r²SCAN+rVV10 run on Rh(100) + 0.9 F/nm² (adsorbed on the bare surface), 1.15 nm² cell (remark: from a provisional projection; its electronic state is in doubt) finished: mean F-Rh ICOHP for added F bonded to 2 Rh = -2.03 eV, average covalent bond order ICOBI between F and Rh for newly added F bonded to 2 Rh = 0.24